According to ωB97M-V/SMD//B3LYP-D4, aqueous Si-Si bond oxidation by H2O2 with added NH3 in the SiH(SiH3)F-SiH3 cluster used to model silicon (3 additional explicit water molecules, 1 M preassociated etchant, stepwise oxidation) (remark: this method missed its lab check; no saddle was found, so a constrained structure stands in for it) has a Gibbs energy of the first transition state relative to the separated reactants (Si-O forms and H transfer, 25 °C) of 33.4 kJ/mol.
At the PBE0-D3(BJ)/SMD//B3LYP-D4 level, the aqueous cleavage of the Si-O bond of Si(OSiH3)2(O⁻)-OSiH3 (a cluster model of SiO2 in an alkali) by acid hydrolysis with H3O⁺ (associative attack at 1 molar etchant, with 3 more water molecules included explicitly) (remark: this method missed its lab check; in ωB97M-V/SMD it lies below a neighboring minimum, so is no barrier from that side) shows a Gibbs energy of the first transition state relative to the separated reactants (Si-O forms, 25 °C) of -9.2 kJ/mol, a Gibbs energy of the second transition state relative to the separated reactants (H transfer, 25 °C) of 4.6 kJ/mol and a Gibbs energy of the third transition state relative to the separated reactants (H transfer, 25 °C) of 2.4 kJ/mol.